DFT results

- triclinic LaTeO3F (P-1, triclinic), +0.5% uniaxial strain along [100]: r2SCAN lowest Γ-point phonon frequency excluding acoustic modes (imaginary reported as negative) 37.52 cm-1, average high-frequency dielectric constant 3.059, orientationally averaged refractive index in the long-wavelength limit 1.749
- cubic ZrAg3NaSe4 (P-43m, cubic), -1% biaxial strain in the (111) plane: HSE06 calculated direct band gap 2.671 eV
- trigonal Ga3InTe2S2 (P3m1, trigonal): LDA elastic stiffness constant C44 11.66 GPa, Poisson's ratio (Hill) 0.261
- rhombohedral VMgI4 (R-3m, rhombohedral): PBE0 (remark: doubtful: the k-points may have missed a band edge, or a crossing of bands) calculated band gap 4.40 eV
- tetragonal Rb2SeO2F4 (I4/mmm, tetragonal): MS-PBEl formation enthalpy -1.78 eV per atom
- tetragonal Ag2Cs3I (P4/mmm, tetragonal): r2SCAN directionally averaged hole effective mass (harmonic mean) 0.225 mₑ
- LiNbO3-type lithium tantalate, at 15 GPa: r2SCAN lattice constant a 4.962 Å, lattice constant c 13.49 Å, density 8.173 g/cm³, mean nearest-neighbour distance 1.897 Å, min. Li–1NN distance 1.914 Å, longest Li bond length in the first coordination shell 2.170 Å; vs measured: LiTaO3 (R3c) at ambient pressure: a = 5.154, c = 13.781 Å (298 K, melt Ta/Li ratio 0.95); LiTaO3 (trigonal, R3c) at ambient pressure: density 7.45 g/cm³ (single crystal, 298 K)
- cubic IrPbNaH6 (F-43m, cubic): PBEsol (remark: without LO-TO splitting) highest Γ-point phonon frequency 1987 cm-1
- rhombohedral VMo4ZrN6 (R3, rhombohedral): optB86b-vdW electronic density of states near the Fermi level (within about 0.4 eV) 0.586 states/eV per atom
- trigonal MoW5 (P-3m1, trigonal): PBEsol V/N 15.6 Å³ per atom
- tetragonal AgEuSF (P4/nmm, tetragonal): HSE12s (remark: without LO-TO splitting) highest Γ-point phonon frequency 314 cm-1
- hexagonal aluminum diboride (AlB2) (P6/mmm, hexagonal): HSE12 electronic density of states near the Fermi level (within about 0.4 eV) 0.101 states/eV per atom
- tetragonal ZnNa2SiTe4 (I-4, tetragonal): r2SCAN+D4 (remark: doubtful: it includes the strain energy of another functional's geometry) formation enthalpy -0.61 eV per atom
- cubic ZnAgHfMg (F-43m, cubic): PBEsol elastic stiffness constant C44 68.40 GPa, Drude plasma energy ħω_p averaged over directions 5.178 eV, ρ × λ (directional average) 12.45 10⁻¹⁶ Ω m², Poisson's ratio (Hill) 0.311, longitudinal wave speed cL in a polycrystal 4.246 km s⁻¹, transverse acoustic velocity vT in polycrystalline form 2.224 km s⁻¹
- trigonal TiSn4S4Se6 (P3m1, trigonal), at 2 GPa: LDA V/N 21.5 Å³ per atom
- Mg2BiSbO6 (R-3): PBEsol+U+D3(BJ) (remark: without LO-TO splitting) highest Γ-point phonon frequency 688 cm-1
- hexagonal PdSrP (P-6m2, hexagonal): r2SCAN room-temperature resistivity 22.0 uOhm cm
- rhombohedral GaIn4As3Sb2 (R3m, rhombohedral): optB88-vdW formation enthalpy -0.14 eV per atom
- SnSi6C (P3m1): AM05 electronic density of states near the Fermi level (within about 0.2 eV) 0.167 states/eV per atom
- orthorhombic ZnRu2Y2 (Immm, orthorhombic), +1.2% shear strain between [010] and [100]: PET-MAD-S 1.6 (machine-learned potential) lowest Γ-point phonon frequency excluding acoustic modes (imaginary reported as negative) 86.44 cm-1
- Zr4CoAg (P4/mmm): SevenNet-l3i5 (machine-learned potential) lowest Γ-point phonon frequency excluding acoustic modes (imaginary reported as negative) 44.87 cm-1
- LiCa2PSe (P4/mmm), -4.5% biaxial strain in the (001) plane, other dimensions held: PBEsol lowest Γ-point phonon frequency excluding acoustic modes (imaginary reported as negative) -83.87 cm-1
- SrCaGa2 (Amm2): PBEsol lattice constant a 4.425 Å, lattice parameter b 4.094 Å, lattice constant c 12.02 Å, density 4.074 g/cm³, mean nearest-neighbour distance 2.931 Å
- rhombohedral RhCu2CsCl6 (R-3, rhombohedral), at 6 GPa: r2SCAN V/N 22.7 Å³ per atom